Calculated properties

Calculations on Tl3SbO3 [P-3m1] with hybrid DFT (HSE06) yield a theoretical band-gap energy of 1.00 eV.
With hybrid DFT (HSE06), we obtain for YNaTe2 [R-3m] a theoretical band-gap energy of 1.86 eV.
Calculations on ThH2P2O6 [P-3m1] with r²SCAN+rVV10 yield a theoretical band-gap energy of 5.72 eV.
Calculations on Ag2IBr [R-3m] with hybrid DFT (HSE06) yield a theoretical band-gap energy of 1.87 eV.
Calculations on Ni2Lu2O7 [Fd-3m] with DFT (r2SCAN) yield a theoretical band-gap energy of 0.78 eV.
Calculations on GaLiI2 [P2_1/m] with hybrid DFT (HSE06) yield a theoretical band-gap energy of 1.73 eV.
Calculations on AlLi3SiO5 [Pna2_1] with DFT (r2SCAN) yield a theoretical band-gap energy of 5.69 eV.
Calculations on Rb2BaCaF6 [P21] with DFT (LDA) yield a theoretical band-gap energy of 5.99 eV.
With DFT (r2SCAN), we obtain for Al4ThSr [P6/mmm] a theoretical band-gap energy of 0.00 eV.
Calculations on Be2Zn2K2Si3O11 [Imma] with hybrid DFT (HSE06) yield a theoretical band-gap energy of 5.53 eV.
Calculations on ThGa2 [I41/amd] with DFT-PBE yield a theoretical band-gap energy of 0.00 eV. Experiment gives it a band gap of 0 eV (Cc type, tetragonal, a metal, no gap).
Calculations on Rh3Si2Te4 [P21/c] with r²SCAN+rVV10 yield a theoretical band-gap energy of 0.00 eV.